First-principles data

## unsupported 12-cation-layer (101) slab cleaved from ferroelectric o-HfO2 (Pca21), polar axis: c, cell area: 36 Å², adsorbed H2O: 3 per face, H⁺ moved from positive to negative face: 1
r²SCAN on r²SCAN+rVV10 geometries results
remark: not checked against measurements; the bare film is only metastable
H2O adsorption energy per cell relative to the bare film (negative = favorable): -10.817 eV

## indium zinc oxide (amorphous, 1 In per 1 Zn), O atom (bonded to 3 In and 1 Zn; 3.17 Å from the defect) at an O vacancy holding two H (charge +2; as one H on metal and a hydroxyl; the missing O was bonded to 3 In and 1 Zn; nearest metals Zn at 1.8 Å, In at 2.2 Å, In at 2.3 Å, In at 2.8 Å and In at 3.0 Å)
LAK on r²SCAN geometries results
remark: such values missed their lab check; a learned potential made the glass; the sign means little, as η is near 1
C_Q(¹⁷O): 1.87 MHz

## MgZnO2 [Pmc21], rhenium on the zinc site, ordered alloy, chemical potentials referenced to the elemental phases
rev-vdW-DF2 with HSE06 band edges results
remark: an unsure finite-size correction; not checked against measurements
formation energy with the Fermi level at midgap: 2.64 eV
defect charge state q (E_F at midgap): 3 e

## dissociation step *COH → *OH + *C on the (100) facet of HfN terminated by both Hf and N
harmonic transition-state theory on optB88-vdW//rev-vdW-DF2 results
remark: the same calculation in rev-vdW-DF2 missed its lab check on barriers
200 °C forward rate constant, log10(k/s⁻¹): 12.7
300 °C forward rate constant, log10(k/s⁻¹): 12.8
400 °C forward rate constant, log10(k/s⁻¹): 12.8
300 °C reverse rate constant per site at unit coverages, log10(k/s⁻¹): -5.2

## amorphous indium gallium zinc oxide with an atomic ratio of In:Ga:Zn = 1:1:2, O atom (bonded to 1 In and 3 Zn; 3.02 Å from the defect) at an O vacancy holding one H (charge -1; as H on metal; the missing O was bonded to 1 In, 1 Ga and 2 Zn; nearest metals In at 2.0 Å, Zn at 2.0 Å, Zn at 2.1 Å, Ga at 2.2 Å and Zn at 3.4 Å)
LAK on r²SCAN geometries results
remark: such values missed their lab check; a learned potential made the glass; metals trap two of the electrons, and in HSE06 such forms are almost never as stable as charge +1
C_Q(¹⁷O): 3.82 MHz

## Ru [P63/mmc], pair of Mn atoms, each substituting for Ru,, periodic simulation cell of 96 sites
PBEsol on rescaled r²SCAN geometries results
remark: the same calculation in r2SCAN missed its lab check on indium's pairs in Cu and Ag; the functionals find different magnetic states
binding energy (most stable structure identified, positive for attraction and negative for repulsion): 0.014 eV

## Co [Fm-3m], kink in the close-packed A ledge with a square microfacet on the (111) surface plane, from the unreconstructed (659) vicinal surface, kink spacing 8.6 Å, terrace width 8.1 Å
DFT (PBEsol) results
reduction in kink energy due to relaxation: 29 meV
number of extra broken bonds per kink relative to the straight step (2.94 Å cutoff): 1

## bare NiAl(110) surface, ordered monolayer of the alcohol C18H38O (R-OH → RO* + ½ H2, R = octadecyl), surface density 3.46 molecules per nm², 2 in each cell
rev-vdW-DF2 results
number of tail bonds in the gauche conformation: 0 per cell
⟨N_bonds⟩ (molecule–surface): 2.5 per molecule
mean bond length between adsorbate O and surface Al: 1.96 Å
O_ads–Ni_surf bond distance: 2.22 Å

## Si(100)(2×1) with OH–Si–Si–H dimers all oriented the same way in the row, after Cl replaces 0.8 OH/nm², recoil ejection of SiCl from the surface, SiCl recoiling as a unit along the outward normal, bound to the surface by 3 Si–Si bonds, its Si initially 2.10 Å below the uppermost atom, 1.18 nm² supercell at 0 K
r²SCAN molecular dynamics results
remark: not checked against measurements
estimated outward kinetic energy of the ejected SiCl after a recoil of 10.16 eV: 0.35 eV
estimated outward kinetic energy of the ejected SiCl after a recoil of 11.56 eV: 2.45 eV

## unsupported 8-cation-layer Hf0.5Zr0.5O2 (011) slab cleaved from the monoclinic P21/c phase, planes occupied alternately by Hf and Zr, each termination modified by 1 × (2 N instead of 3 O) in a 38 Å² cell
one-shot HSE06 on r²SCAN+rVV10 orbitals and geometries results
remark: not checked against measurements
specific surface energy (mean of both faces, relative to the crystal and free NH3 and H2O at 0 K): 3.41 J m⁻²
energy with respect to the bulk monoclinic (P21/c) phase and isolated NH3 and H2O molecules at 0 K: 1001.4 meV per cation
ΔE_rxn for the bare film reacting with NH3 to release H2O, per 3 O exchanged for 2 N (negative = exothermic): 4.382 eV
ionization energy shift with respect to the bare film (referenced to the bulk band edge, average of both faces): -0.97 eV

## amorphous InGaZnO4, Ga atom (bonded to 4 O; 3.89 Å from the defect) at an O vacancy holding one H (charge -1; as H on metal; the missing O was bonded to 3 In and 1 Zn; nearest metals In at 2.1 Å, In at 2.1 Å, In at 2.4 Å, Zn at 2.4 Å and Zn at 3.0 Å)
r2SCAN meta-GGA results
remark: such values missed their lab check; a learned potential made the glass; it may ionize in a larger cell; metals trap two of the electrons, and in HSE06 such forms are almost never as stable as charge +1
⁷¹Ga quadrupole coupling constant (C_Q): 10.4 MHz
asymmetry η_Q of the quadrupole coupling tensor: 0.58

## amorphous indium gallium zinc oxide with an atomic ratio of In:Ga:Zn = 2:1:2, O atom (bonded to 3 In and 1 Zn; 3.40 Å from the defect) at interstitial H (charge -1; as a hydroxyl; nearest metals In at 2.6 Å, Zn at 2.6 Å, Zn at 2.6 Å, In at 2.7 Å and In at 2.8 Å)
HSE06 on r²SCAN geometries results
remark: such values missed their lab check; a learned potential made the glass; it may ionize in a larger cell; metals trap two of the electrons, and in HSE06 such forms are almost never as stable as charge +1
C_Q(¹⁷O): -3.75 MHz